First-principles data

We ran rev-vdW-DF2 on the reaction Pt(CO)* → Pt* + CO* on Si-terminated PtSi(011) (axes b < a < c) precovered with 5.1 Cl per nm² (1.58 nm² cell) (remark: the surface itself rearranges) and found that its TS Pt···C distance (bond cleavage) is 2.73 Å, its absolute value of the transition-state imaginary frequency, frozen slab is 52 1/cm, its net Bader charge of the adsorbate at the transition state is -0.85 e and its ΔZPE‡ (forward) is -0.01 eV.
We ran rev-vdW-DF2 on the reaction Pt(CH3)2(CO)2* → Pt(CH3)2(CO)* + CO* on Pt(111) and found that its TS Pt···C distance (bond cleavage) is 2.56 Å, its absolute value of the transition-state imaginary frequency, frozen slab is 157 1/cm, its net Bader charge of the adsorbate at the transition state is 0.08 e and its ΔZPE‡ (forward) is -0.02 eV.